HSE06 on r2SCAN geometries run on amorphous ternary oxide containing indium and gallium in a mole ratio of 1 to 5, O atom (of a hydroxyl; neighbours Ga at 1.82 Å (which has 4 O), Ga at 2.05 Å (6 O); H at 0.980 Å; 0.98 Å from the defect) at interstitial H (charge -1; as a hydroxyl; nearest metals Ga at 2.3 Å, Ga at 2.6 Å, In at 2.7 Å, Ga at 2.8 Å and Ga at 3.1 Å) (remark: such values missed their lab check; a learned potential made the glass; metals trap two of the electrons, and in HSE06 such forms are almost never as stable as charge +1) finished: ¹⁷O quadrupolar coupling constant C_Q = 6.09 MHz, quadrupolar asymmetry = 0.76